Computed values

At the DFT-PBEsol level, orthorhombic Mg6ZrSn in No. 38 (remark: doubtful) shows a N(E) within ~0.2 eV of E_F of 0.592 states/eV per atom.
At the DFT-r2SCAN level, tetragonal Zn2MgAl2 in No. 139 shows a N(E) within ~0.2 eV of E_F of 0.248 states/eV per atom, a direction-averaged ω_p of 7.119 eV, a free-carrier plasma energy in the ab plane of 8.176 eV, an intraband plasma frequency ω_p (E ∥ c) of 4.283 eV, a directionally averaged resistivity–mean free path product of 12.36 10⁻¹⁶ Ω m² and a ρλ perpendicular to the c-axis of 9.482 10⁻¹⁶ Ω m².
At the SCAN level, tetragonal CaPdSi in No. 129 shows a V/N of 20.2 Å^3/atom.
At the PET-OMAD-S (machine-learned potential) level, triclinic Ag2InGaSeTe3 in No. 1 shows a transverse acoustic velocity v_T in polycrystalline form of 1.589 km s⁻¹ and a Debye temperature from elastic wave velocities of 171.2 K.
At the HISS level, tetragonal ZrTiNi2Ge4 in No. 99 (P = 5 GPa) shows a V/N of 14.5 Å^3/atom.
According to DFT-PBEsol, Sc3GaN4 in C2/m (remark: without LO-TO splitting) has a highest Γ-point phonon frequency of 642 1/cm.
According to PET-OMat-S (machine-learned potential), orthorhombic Ga3AlP2Bi2 in No. 38 has a lowest Γ-point phonon frequency excluding acoustic modes (imaginary reported as negative) of 34.47 1/cm, an average κ_L at room temperature of 7.876 W/m-K and a mean phonon thermal conductivity κ_ph at room temperature, excluding phonon-isotope scattering of 7.922 W/m-K.
At the PET-OMat-S (machine-learned potential) level, BaCu2In in R-3m shows a formation energy per atom of -0.15 eV/atom.
According to DFT-r2SCAN, orthorhombic GaAlAsSb in No. 25 (-1% (001) biaxial strain) has a V/N of 25.6 Å^3/atom.
According to vdW-DF2, cubic PtAg3 in No. 221 (P = 2 GPa) has a V/N of 18.9 Å^3/atom.
At the DFT-r2SCAN level, trigonal MgCd2S3 in No. 164 (-1.5% biaxial strain in (0001), no Poisson relaxation) shows a ΔE vs. the undeformed cell of 5.984 meV atom⁻¹ and an average of the two in-plane principal stresses (tension taken as positive) of -3.081 GPa.
At the DFT-r2SCAN level, tetragonal CaCoMnGe2 in No. 119 (remark: doubtful) shows a formation energy per atom of -0.40 eV/atom.
At the DFT-r2SCAN level, NbIrSi in F-43m (on the lattice of NbIrGe) shows a lowest Γ-point phonon frequency excluding acoustic modes (imaginary reported as negative) of 217.5 1/cm.
At the MACE-MPA-0 (machine-learned potential) level, tetragonal Sc3Ag2Zn in No. 123 (remark: without LO-TO splitting) shows a highest Γ-point phonon frequency of 175 1/cm.
At the DFT-PBEsol level, hexagonal La2InCuSi2 in No. 187 shows a lowest Γ-point phonon frequency excluding acoustic modes (imaginary reported as negative) of -98.97 1/cm.
At the EAM (force field) level, PtNi5 in Cmmm shows a lowest Γ-point phonon frequency excluding acoustic modes (imaginary reported as negative) of 133.4 1/cm.
According to DFT-r2SCAN, orthorhombic MoPAs in No. 36 has a largest P–ligand distance in the first coordination shell of 2.493 angstrom.
According to DFT-PBEsol, Cu2HgSnSe3Te in Cm (-1.5% biaxial strain in the (010) plane, other dimensions held) has a N(E) within ~0.2 eV of E_F of 0.082 states/eV per atom, a ΔE vs. the undeformed cell of 4.973 meV atom⁻¹ and an average of the two in-plane principal stresses (tension taken as positive) of -2.157 GPa.
According to rVV10, monoclinic LaSc2F3At6 in No. 8 has a directionally averaged hole effective mass (harmonic mean) of 0.417 m_e.
According to DFT-PBEsol, tetragonal HfZrInGa in No. 99 (remark: without LO-TO splitting) has a highest Γ-point phonon frequency of 218 1/cm.
According to DFT-HSE06, Ca2AgCuS4 in C2/m has a lowest Γ-point phonon frequency excluding acoustic modes (imaginary reported as negative) of 48.11 1/cm.
According to DFT-PBEsol, tetragonal TaNbC2 in No. 141 (remark: without LO-TO splitting) has a highest Γ-point phonon frequency of 625 1/cm.
At the DFT-HSE06 level, Ti4CoSi in I422 shows a calculated energy gap of 0.00 eV.
According to DFT-r2SCAN, tetragonal Ca4Bi2O in No. 139 has a lowest Γ-point phonon frequency excluding acoustic modes (imaginary reported as negative) of 54.46 1/cm.